Calculated properties

Calculations on In2TeSe (space group Fmmm) (-1.5% (010) biaxial strain) with DFT-PBEsol yield a V/N of 28.0 Å³ per atom.